Q: What does r²SCAN with the gap of HSE06, with independent particles give for MgSb$_{2}$Se$_{2}$S$_{2}$ (C2/m)?
A: The max. principal RI (λ = 1310 nm) is 2.97.

Task: estimate the r²SCAN with the gap of HSE06, with independent particles result for LiCu$_{3}$Re$_{6}$Te$_{3}$S$_{8}$ (R$\bar{3}$c).
Answer: max. principal RI (λ = 1310 nm) 3.19

Q: What does r²SCAN with the gap of HSE06, with independent particles give for LaMg5Sb9Se9S11 (P1)?
A: The max. principal RI (λ = 1310 nm) is 2.96.

Task: estimate the r²SCAN with the gap of HSE06, with independent particles result for Cu$_{4}$Ga$_{4}$Si$_{7}$P$_{12}$Se$_{4}$ (P1).
Answer: max. principal RI (λ = 1310 nm) 3.18

Task: estimate the r²SCAN with the gap of HSE06, with independent particles result for Cu$_{5}$AgAl$_{6}$Si$_{11}$P$_{20}$Se$_{4}$ (P1).
Answer: max. principal RI (λ = 1310 nm) 3.12